DFT results

Q: What does LAK on r2SCAN geometries give for an In atom (bonded to 5 O at 2.06 to 2.33 Å) in amorphous In-Ga-Zn oxide (In:Ga:Zn = 10:1:1) (defect-free, quenched sample 1) (remark: such values missed their lab check, which had only other elements; a learned potential made the glass; the sign means little, as η is near 1)?
A: The ¹¹⁵In quadrupolar coupling constant C_Q is -320 MHz.

Task: estimate the transition-state theory on r2SCAN+rVV10 result for the reaction [C2H3O2]* + Ti(NMe2)4 → NMe2* + [C2H3O2]Ti(NMe2)3 (Ti(NMe2)4 = tetrakis(dimethylamido)titanium) at a full inhibitor layer of acetic acid (bound by AcOH + NH2* → C2H3O2* + NH3; 4.3 per nm²) on a-Si3N4 with an areal density of 4.3 per nm² for NH2 and 4.3 per nm² for NH (surface cell area 1.16 nm², p = 10 Pa) (remark: not checked against measurements; its edge-sharing tetrahedra may be unusually reactive; one patch of a glass that a learned potential made; the slab has a lower form; with estimated vibrations).
Answer: log₁₀ of the net reaction rate per surface site (s⁻¹) at 150 °C, side reactions ignored -29.7, log₁₀ of the net reaction rate per surface site (s⁻¹) at 250 °C, side reactions ignored -24.9 and log₁₀ of the net reaction rate per surface site (s⁻¹) at 350 °C, side reactions ignored -21.6